compound & symmetry & method & result \\
\hline
HfMnFe & No. 74 & r²SCAN & mean net atomic charge of Hf from Bader analysis 1.26 e; mean net atomic charge of Mn from Bader analysis -0.47 e; mean net atomic charge of Fe from Bader analysis -0.79 e \\
Ni3Ir & No. 44 & r²SCAN & plasma frequency 4.78 eV; root mean square (RMS) electron velocity on the Fermi surface 2.79 ×10⁵ m/s; product of resistivity and mean free path 7.49 ×10⁻¹⁶ Ω m²; ħω_p,min 3.16 eV; maximum plasma frequency 5.88 eV; ρ × λ (best axis) 5.51 ×10⁻¹⁶ Ω m² \\
ScCu2In & No. 194 & r²SCAN & interband ε_2 at 3 eV 18; interband ε_2 at 5 eV 11 \\
YAg2Si2 & No. 139 & r²SCAN & unscreened intraband plasma energy 4.44 eV; minimum unscreened plasma energy over polarizations 4.25 eV; lowest plasmon frequency 14.68 eV; solar absorptance α_s (opaque) 47 %; T_lum (film thickness 10 nm) 31 %; hyperbolic bandwidth 0.00 eV \\
Pd2RhTe2 & Ibam & r²SCAN & elastic stiffness C44 47.9 GPa; elastic stiffness C55 0.3 GPa; elastic stiffness C66 54.4 GPa \\
Ba2MnZrS5 & No. 36 & r²SCAN+rVV10 & magnetization M 0.00 μB/atom \\
Fe2VAl & Fm-3m & r²SCAN & computed minimum vertical gap between the valence and conduction bands 0.44 eV \\
Ag2ZnF5 & No. 63 & r²SCAN & average volume of silver atoms by Bader partitioning 18.0 Å^3; average volume of zinc atoms by Bader partitioning 9.0 Å^3; average volume of fluorine atoms by Bader partitioning 14.5 Å^3 \\
Fr3V3O8 & No. 164 & r²SCAN+U shifted to the HSE06 gap & ordinary refractive index at 589 nm 2.11; refractive index along the c axis at 589 nm 2.03 \\
Tl2FeRhO6 & No. 146 & r²SCAN+U & total DOS at the Fermi energy calculated with SOC 0.04 per eV per atom \\
Ti4IrPd & No. 123 & r²SCAN & lightness in the CIE L*a*b* color space 82; CIE 1976 a* coordinate -2; CIE 1976 b* coordinate 3; CIELAB chroma 4 \\
Ba2Pd3Ga5 & No. 72 & r²SCAN & plasma frequency 2.86 eV; root mean square (RMS) electron velocity on the Fermi surface 4.03 ×10⁵ m/s; product of resistivity and mean free path 26.4 ×10⁻¹⁶ Ω m²; ħω_p,min 2.14 eV; maximum plasma frequency 3.49 eV; ρ × λ (best axis) 18.0 ×10⁻¹⁶ Ω m² \\